monoclinic Au2(Se2O5)(SeO3)2 (space group C2/c, No. 15), O self-interstitial by r2SCAN with HSE06 band edges => zero-phonon line for electron capture in charge state +1 2.49 eV, Franck–Condon shift for electron capture at charge +1 2.13 eV
monoclinic Cs2Ac2ZrSe6 (space group C2/m, No. 12), Se-site vacancy, site 8j at 0.21 0.15 0.69 by r2SCAN+rVV10 with HSE06 band edges (remark: further charges may be stable) => zero-phonon energy for hole capture at a centre of charge +1 1.81 eV, Franck–Condon shift for hole capture at charge +1 0.58 eV, mean phonon energy Eph for capture of a hole by the +1 charge state 17 meV, lower bound on the Huang–Rhys factor S for hole capture in charge state +1 33.1, classical NMP hole-capture barrier (initial charge state +1) 0.66 eV, peak emission energy Eem for hole capture at charge +1 (if radiative) 1.23 eV